Calculated properties

| compound | system | method | remark | result |
|---|---|---|---|---|
| GaAs (space group F-43m) doped with 3.4×10²⁰ cm⁻³ Zr occupying 1.56% of the Ga sublattice | periodically doped with neutral impurities, r2SCAN cell parameters from before doping, excluding SOC | TASK on r2SCAN geometries | not checked against measurements | computed average energy above Ev of the dopant-induced gap band in the majority-spin channel 1.37 eV; computed lower edge of the majority-spin in-gap impurity band relative to the VBM 1.27 eV; computed in-gap impurity band (IB) upper edge for majority spin (VBM = 0) 1.45 eV; fractional occupation of the majority-spin impurity band in the band gap 50 %; percentage zirconium character of the dopant-induced in-gap band in the majority spin channel 70 %; weight of the majority-spin in-gap impurity band on the neighbors of Zr 4 % |
| Pmc2₁ MgZnO2 with an W-for-Mg substitution level of 3.12% (6.6×10²⁰ cm⁻³) | ordered-alloy crystal, periodically repeated neutral dopant, fixed undoped r2SCAN cell, mirror-only (m) site, no spin–orbit coupling | TASK on r2SCAN geometries | not checked against measurements; another form is close in energy, and other methods may prefer it | computed average energy above Ev of the dopant-induced gap band in the majority-spin channel 2.37 eV; computed lower edge of the majority-spin in-gap impurity band relative to the VBM 2.27 eV; computed in-gap impurity band (IB) upper edge for majority spin (VBM = 0) 2.47 eV; fractional occupation of the majority-spin impurity band in the band gap 100 %; percentage tungsten character of the dopant-induced in-gap band in the majority spin channel 65 %; weight of the majority-spin in-gap impurity band on the neighbors of W 21 % |